Formula; Case; Method; Remark; Result
OH-terminated amorphous HfO2 (6.7 OH nm⁻²); "reaction O-H* + MoO2Cl2 → O-MoO2Cl* + HCl at a full inhibitor layer of bis(dimethylamino)dimethylsilane (bound by SiMe2(NMe2)2 + H* → SiC4H12N* + C2H7N; 1.7 per nm²), less one molecule per cell,, 1.19 nm² periodic slab, gas held at 10 Pa"; transition-state theory on HSE06-D3(BJ)//r²SCAN+rVV10; "not checked against measurements; a lower path may exist; from a constrained structure, not a true saddle; includes a rearrangement of the surface; one patch of a glass that a learned potential made; the top may be a constrained point on the way into the layer; with estimated vibrations"; "lg(r_net / s⁻¹) per site, competing pathways excluded, T = 250 °C 4.2; lg(r_net / s⁻¹) per site, competing pathways excluded, T = 400 °C 4.1; lg(r_net / s⁻¹) per site, competing pathways excluded, T = 550 °C 3.8"
OH-terminated amorphous SiO2 (4.1 OH nm⁻²); "reaction RuCpEt(CO)2 → Ru(C5H5)Et(CO)* + CO (RuCpEt(CO)2 = dicarbonyl(cyclopentadienyl)(ethyl)ruthenium) at a full inhibitor layer of bis(dimethylamino)dimethylsilane (bound by SiMe2(NMe2)2 + H* → SiC4H12N* + C2H7N; 2.1 per nm²), less one molecule per cell,, 1.45 nm² periodic slab, gas held at 10 Pa"; transition-state theory on optB88-vdW//r²SCAN+rVV10; "not checked against measurements; a product has no bond to the surface, and might desorb; from a constrained structure, not a true saddle; one patch of a glass that a learned potential made; the reference layer relaxed to a lower form; the slab has a lower form; with estimated vibrations"; "lg(r_net / s⁻¹) per site, competing pathways excluded, T = 150 °C -19.9; lg(r_net / s⁻¹) per site, competing pathways excluded, T = 250 °C -16.2; lg(r_net / s⁻¹) per site, competing pathways excluded, T = 350 °C -13.8"
bare WC(0001), W-terminated; reaction MoO2Cl2 → MoOCl* + O* + Cl* (in which further bonds part too), 0.88 nm² periodic slab, gas held at 10 Pa; transition-state theory on optB88-vdW//r²SCAN+rVV10; "r2SCAN+rVV10 missed its lab check on sticking probabilities; a bond of the adsorbed molecule is much longer than in the gas; a lower path may exist; a lower, reacted state exists; a structure isn't fully relaxed; other bonds change too; with estimated vibrations"; "lg(r_net / s⁻¹) per site, competing pathways excluded, T = 150 °C 0.1; lg(r_net / s⁻¹) per site, competing pathways excluded, T = 250 °C 2.5; lg(r_net / s⁻¹) per site, competing pathways excluded, T = 350 °C 3.8; lg(r_net / s⁻¹) per site, competing pathways excluded, T = 450 °C 4.1"
model native oxide of W (amorphous WO3, 4.1 OH per nm²) bearing O-MoO2Br* from O-H* + MoO2Br2 → O-MoO2Br* + HBr; reaction MoO2Br* + H2 → (MoO2Br·H2)* (with its H-H bond parted), 1.46 nm² periodic slab, gas held at 10 Pa; transition-state theory on HSE06-D3(BJ)//r²SCAN+rVV10; "not checked against measurements; a spin crossing wasn't calculated; one patch of a glass that a learned potential made; the path was followed in a higher electronic state; the product can fall back, so it assumes a further step that takes 1 s; with estimated vibrations"; "lg(r_net / s⁻¹) per site, competing pathways excluded, T = 150 °C -17.7; lg(r_net / s⁻¹) per site, competing pathways excluded, T = 250 °C -13.9; lg(r_net / s⁻¹) per site, competing pathways excluded, T = 350 °C -11.2; lg(r_net / s⁻¹) per site, competing pathways excluded, T = 450 °C -9.3"
bare TiN(100); "reaction [C6H9]* + RuO4 → [C6H9]O2RuO2* at a full inhibitor layer of 1-hexyne (bound by BuCCH → C6H9* + ½ H2; 5.6 per nm²), 1.78 nm² cell, gas at 10 Pa"; transition-state theory on optB88-vdW//r²SCAN+rVV10; "not checked against measurements; from a constrained structure, not a true saddle; its electronic state is in doubt; other bonds change too; the adsorbed precursor is ionized, so this holds only at about one per cell; the rate leaves out the wait in a deeper state, so may be far too fast; the top may be a constrained point on the way into the layer; with estimated vibrations"; "lg(r_net / s⁻¹) per site, competing pathways excluded, T = 150 °C 4.3; lg(r_net / s⁻¹) per site, competing pathways excluded, T = 250 °C 4.2; lg(r_net / s⁻¹) per site, competing pathways excluded, T = 350 °C 3.9"
bare Cu(111) slab; "reaction AlCl3 → AlCl2* + Cl* at a full inhibitor layer of aniline (bound by aniline → C6H6N* + ½ H2; 5.4 per nm²), less one molecule per cell,, 1.48 nm² periodic slab, gas held at 10 Pa"; transition-state theory on rev-vdW-DF2//r²SCAN+rVV10; "not checked against measurements; from a constrained structure, not a true saddle; the product can fall back, so it assumes a further step that takes 1 s; the top may be a constrained point on the way into the layer; with estimated vibrations"; "lg(r_net / s⁻¹) per site, competing pathways excluded, T = 150 °C -10.2; lg(r_net / s⁻¹) per site, competing pathways excluded, T = 250 °C -10.5; lg(r_net / s⁻¹) per site, competing pathways excluded, T = 350 °C -10.7"
bare Co(0001) slab; "reaction CoCp(CO)2 → Co(CO)2* + C5H5* (CoCp(CO)2 = dicarbonyl(cyclopentadienyl)cobalt) at a full inhibitor layer of acetylacetone (enol) (bound by Hacac → C5H7O2* + ½ H2; 2.7 per nm²), 1.47 nm² periodic slab, gas held at 10 Pa"; transition-state theory on rev-vdW-DF2//r²SCAN+rVV10; "not checked against measurements; a higher saddle may lie on the way; an unconfirmed saddle; the inhibitors move aside, over an unknown barrier; the product can fall back, so it assumes a further step that takes 1 s; with estimated vibrations"; "lg(r_net / s⁻¹) per site, competing pathways excluded, T = 150 °C -24.8; lg(r_net / s⁻¹) per site, competing pathways excluded, T = 250 °C -20.8; lg(r_net / s⁻¹) per site, competing pathways excluded, T = 350 °C -19.6"
bare W(110) slab; "reaction C6H13F3NSi* → C3H4F3* + C3H9NSi* at a full inhibitor layer of (dimethylamino)dimethyl(3,3,3-trifluoropropyl)silane (bound by SiMe2(C2H4CF3)(NMe2) → SiC6H13NF3* + CH3*; 1.3 per nm²), surface cell area 1.48 nm²"; transition-state theory on optB88-vdW//r²SCAN+rVV10; "r2SCAN+rVV10 missed its lab check on layers' densities and losses; faster ways of decomposing weren't searched; the product can fall back, so it assumes a further step that takes 1 s; the products may lie far above their lowest places; with estimated vibrations"; "lg(r_net / s⁻¹) per site, competing pathways excluded, T = 150 °C -1.2; lg(r_net / s⁻¹) per site, competing pathways excluded, T = 250 °C -1.0; lg(r_net / s⁻¹) per site, competing pathways excluded, T = 350 °C -0.9; lg(r_net / s⁻¹) per site, competing pathways excluded, T = 450 °C -0.8"
O-precovered Ru(0001) (θ = 0.25 ML, hcp hollows, 2×2 structure); "reaction Ru(EtCp)2 → C14H17Ru* + H* (by C-H scission, on the surface's metal atoms; Ru(EtCp)2 = bis(ethylcyclopentadienyl)ruthenium) at a full inhibitor layer of (dimethylamino)trimethylsilane (bound by SiMe3(NMe2) → SiC3H9* + C2H6N*; 1.1 per nm²), 1.76 nm² periodic slab, gas held at 10 Pa"; transition-state theory on r²SCAN+rVV10; "not checked against measurements; assumes that the H is carried off; the inhibitors move aside, over an unknown barrier; with estimated vibrations"; "lg(r_net / s⁻¹) per site, competing pathways excluded, T = 150 °C 0.1; lg(r_net / s⁻¹) per site, competing pathways excluded, T = 250 °C 0.0; lg(r_net / s⁻¹) per site, competing pathways excluded, T = 350 °C 0.0"
uncovered cubic TaN(100) in a distorted form; "reaction Ru(C6H6)(chd) → C12H13Ru* + H* (by C-H scission, on the surface's metal atoms; Ru(C6H6)(chd) = (benzene)(1,3-cyclohexadiene)ruthenium), 1.54 nm² periodic slab, gas held at 10 Pa"; transition-state theory on rev-vdW-DF2//r²SCAN+rVV10; "this method missed its lab check on sticking probabilities; a higher saddle may lie on the way; a lower path may exist; a structure isn't fully relaxed; assumes that the H is carried off; crowded by its periodic images; its electronic state is in doubt; the adsorbed molecule has a nearly broken bond; the ideal slab's distortion is peculiar to this cell"; "lg(r_net / s⁻¹) per site, competing pathways excluded, T = 150 °C -3.4; lg(r_net / s⁻¹) per site, competing pathways excluded, T = 250 °C 0.1; lg(r_net / s⁻¹) per site, competing pathways excluded, T = 350 °C 2.5; lg(r_net / s⁻¹) per site, competing pathways excluded, T = 450 °C 3.9"
amorphous Si3N4 with 4.3 NH2 and 4.3 NH per nm²; "reaction [C6H5O]* + Hf(NMe2)4 → NMe2* + [C6H5O]Hf(NMe2)3 (Hf(NMe2)4 = tetrakis(dimethylamido)hafnium) at a full inhibitor layer of phenol (bound by phenol → C6H5O* + H*; 1.7 per nm²), 1.16 nm² cell, gas at 10 Pa"; transition-state theory on optB88-vdW//r²SCAN+rVV10; "not checked against measurements; from a constrained structure, not a true saddle; its edge-sharing tetrahedra may be unusually reactive; one patch of a glass that a learned potential made; the slab has a lower form; with estimated vibrations"; "lg(r_net / s⁻¹) per site, competing pathways excluded, T = 150 °C -13.5; lg(r_net / s⁻¹) per site, competing pathways excluded, T = 250 °C -11.3; lg(r_net / s⁻¹) per site, competing pathways excluded, T = 350 °C -10.3"
Co native oxide surface model: wurtzite CoO(0001), 5.7 OH/nm², all bridging; "reaction O-H* + MoO2Cl2 → O-MoO2Cl* + HCl at a full inhibitor layer of butylphosphonic acid (bound by BuPO3H2 → PC4H10O3* + H*; 2.8 per nm²), 1.40 nm² periodic slab, gas held at 10 Pa"; transition-state theory on r²SCAN+rVV10; "not checked against measurements; an unconfirmed saddle; its electronic state is in doubt; other bonds change too; with estimated vibrations"; "lg(r_net / s⁻¹) per site, competing pathways excluded, T = 250 °C 1.0; lg(r_net / s⁻¹) per site, competing pathways excluded, T = 400 °C 0.3; lg(r_net / s⁻¹) per site, competing pathways excluded, T = 550 °C 0.0"